We ran r²SCAN+rVV10 on hexafluorobutadiene adsorbed on α-cristobalite SiO2(101) with 2.4 OSiMe3 and 2.4 OH per nm² (0.61 intact molecules per nm²) (remark: one of several forms of this termination; at best metastable, as a reacted form is lower in r2SCAN+rVV10) and found that its surface deformation energy is 0.03 eV, its E(adsorbate in adsorbed geometry) − E(relaxed free adsorbate) is 0.00 eV, its interaction energy between the distorted adsorbate and distorted surface is -0.55 eV and its change in nonlocal dispersion energy on adsorption is -0.38 eV. When GeCl₄(ads) on surface-fluorinated α-phase Al₂O₃(0001) with 15.3 bridging F per 100 Å² (0.73 intact molecules per nm²) is calculated with r²SCAN+rVV10, the surface deformation energy is 0.00 eV, the E(adsorbate in adsorbed geometry) − E(relaxed free adsorbate) is 0.00 eV, the interaction energy between the distorted adsorbate and distorted surface is -0.34 eV, the change in nonlocal dispersion energy on adsorption is -0.27 eV, the change in zero-point energy upon adsorption is 0.01 eV and the highest harmonic vibrational frequency of the adsorbate is 450 1/cm. We ran r²SCAN+rVV10 on HfCl₄/hydroxylated m-HfO₂(1̄11), OH density 2.3 nm⁻² terminal and 2.3 nm⁻² bridging (0.76 intact molecules per nm²) (remark: partly dissociated, with a bond stretched by over 18%; at best metastable, as a reacted form is lower in r2SCAN+rVV10; a bond of the surface opens) and found that its surface deformation energy is 2.78 eV, its E(adsorbate in adsorbed geometry) − E(relaxed free adsorbate) is 3.35 eV, its interaction energy between the distorted adsorbate and distorted surface is -9.31 eV, its change in nonlocal dispersion energy on adsorption is -0.61 eV, its change in zero-point energy upon adsorption is 0.03 eV and its highest harmonic vibrational frequency of the adsorbate is 359 1/cm. We ran r²SCAN+rVV10 on Si(100)-(2×1) with one Cl on each dimer atom and adsorbed H₂S (0.85 intact molecules per nm²) and found that its surface deformation energy is 0.00 eV, its E(adsorbate in adsorbed geometry) − E(relaxed free adsorbate) is 0.00 eV, its interaction energy between the distorted adsorbate and distorted surface is -0.17 eV, its change in nonlocal dispersion energy on adsorption is -0.09 eV, its change in zero-point energy upon adsorption is 0.03 eV and its highest harmonic vibrational frequency of the adsorbate is 2711 1/cm.